Calculated properties

crystal  space group  system  method  remark  result
In2Al3As3Sb2  Imm2  -  AM05  -  calculated lowest direct bandgap 0.354 eV
MoN2  P-6m2  -2% biaxial strain in the (0001) plane  r²SCAN  -  wavenumber of the lowest-lying optical phonon at the Brillouin zone centre (negative if imaginary) 590.1 1/cm; mean phonon thermal conductivity κ_ph at a temperature of 300 K 185.7 W/(m K); in-plane (⊥ c) lattice thermal conductivity at 300 K 169.2 W/(m K); κ_L along the c axis at 300 K 218.5 W/(m K); directionally averaged lattice thermal conductivity at 300 K without isotope scattering 261.7 W/(m K)
Ca4PoTe3  Pm-3m  -  r²SCAN  -  D_calc 4.719 g cm⁻³; ⟨d_NN⟩ 3.210 Å; unit cell dimension a 6.420 Å; mean interatomic distance between polonium and its 6 nearest neighbouring atoms 3.210 Å; mean interatomic distance between tellurium and its 6 nearest neighbouring atoms 3.210 Å
Hf2Ti3MoN6  P-3m1  -  PBEsol+DMFT  -  max. long-lived d moment (PM state) 0.200 μB; instantaneous d-shell moment (maximum over sites) 1.674 μB; m*/m_band 1.168
Ti4ZnPd  Cmmm  -  DFT-LDA  doubtful: the average over energy may be far from the value at the Fermi level itself, and can even change the other way  density of states within about 0.2 eV of the Fermi energy 0.681 states/eV per atom
foordite (SnNb2O6)  -  -4.5% biaxial strain in the (001) plane  GGA-PBEsol  -  static dielectric constant 61.4
Y3TiB8  P6/mmm  -  GGA-PBEsol  -  ΔH_f -0.68 eV per atom
TiPdAl  P-62m  -  MS-PBEl  -  density of states within about 0.2 eV of the Fermi energy 0.648 states/eV per atom
Ga3AlN3As  R3m  on the lattice of Ga3AlN3P  r²SCAN  -  ⟨d_NN⟩ 1.993 Å; average nearest-neighbor distance at the 4-coordinate As site 2.245 Å
CaS3  P-421m  -  BEEF-vdW  -  cell volume per atom 21.4 A^3/atom
Ba3Al3Ge2SbO14  P321  -  DD-r2SCANH+SOC  -  calculated lowest direct bandgap 7.281 eV
RbTlS  R3m  -  DFT-LDA  -  ΔH_f -0.78 eV per atom
TaWMoAs3  R3  -  GGA-PBEsol  -  bulk modulus B_0 201 GPa
RuCoAl  Cmcm  -  r²SCAN  without LO-TO splitting  ω_max(Γ) 418 1/cm
Ba4CaTe5  I4/mmm  -  HSE  -  cell volume per atom 41.7 A^3/atom
Sc2TeSe  R3m  -  rev-vdW-DF2  doubtful: it includes the strain energy of another functional's geometry  relative total energy (P63/mmc phase taken as zero) 42.55 meV atom⁻¹
Na3LiTe2  P-4m2  -  r²SCAN  -  harmonic average of the effective mass of holes over crystal directions 0.699 m₀
Mg3ZnO4  Pm-3m  -1% biaxial strain in the (001) plane  r²SCAN  -  strain energy per atom 2.140 meV atom⁻¹; average in-plane stress (tensile positive) -3.523 GPa
CaMg  Pm-3m  on the lattice of CaZn  HSE  without LO-TO splitting  ω_max(Γ) 264 1/cm
MgHgZn2Se4  P-4m2  -  PET-OMat-S (machine-learned potential)  -  wavenumber of the lowest-lying optical phonon at the Brillouin zone centre (negative if imaginary) 29.50 1/cm
Co2CrSe4  P-42m  -  r2SCAN+rVV10  doubtful  ΔH_f -0.30 eV per atom
Ti5CN4  P-6m2  -  MACE-MPA-0 (machine-learned potential)  -  bulk modulus B_0 282 GPa
Mg3BN3  P4/mmm  -1.6% biaxial strain in the (001) plane  optB88-vdW  -  strain energy per atom 5.184 meV atom⁻¹; average in-plane stress (tensile positive) -4.832 GPa
B19 NbPt  -  -  r2SCAN+SOC  -  density of states within about 0.2 eV of the Fermi energy 0.822 states/eV per atom; mean magnitude of the group velocity on the Fermi surface 4.060 10⁵ m/s
ZrRh2Ga  I4/mmm  -  vdW-DF-C09  -  cell volume per atom 15.4 A^3/atom
Mg2SnPbPAs3  P1  -  r²SCAN  -  harmonic average of the effective mass of holes over crystal directions 0.182 m₀; maximum zone-centre phonon frequency ω_max of the modelled cell 337.6 1/cm; mixing enthalpy with respect to C2 Mg2Sn2PAs3 and C2 Mg2Pb2PAs3 -0.085 meV atom⁻¹
PbSe2  I4/mcm  at 1.5 GPa  HSE12s  -  cell volume per atom 26.3 A^3/atom
Ta2MoPd  P4/mmm  -  vdW-DF2  -  calculated energy band gap 0.00 eV
Cd3Hg5S6Se2  P3m1  -  HLE17  -  harmonic average of the effective mass of holes over crystal directions 0.266 m₀
Li2RbPS4  I-42m  -  SOGGA  -  elastic Debye temperature θ_D 294.2 K
W3Te4S2  P1  -  MACE-MPA-0 (machine-learned potential)  doubtful: it includes the strain energy of another functional's geometry  mixing enthalpy with respect to R3m WS2 and R3m WTe2 64.72 meV atom⁻¹
NaGaSe2  I-42d  -  SCAN  -  cell volume per atom 26.3 A^3/atom